With DD-RSH-CAM, we obtain for Ta_i in orthorhombic silicon carbodiimide nitride (Si2CN4) (Aea2) a dNN(Ta–N) at q = -3 of 2.02 angstrom and a dNN(Ta–C) at q = -4 of 2.14 angstrom.